Calculated properties

According to GGA-PBEsol, TiO2 in the rutile structure with Al on 2 of the Ti sites and 1 O site left vacant in 24 formula units (fully optimized lattice, most stable atomic arrangement found) (remark: not checked against measurements) has an energy relative to 0.917 rutile TiO2 + 0.042 corundum Al2O3 of 67.4 meV per formula unit.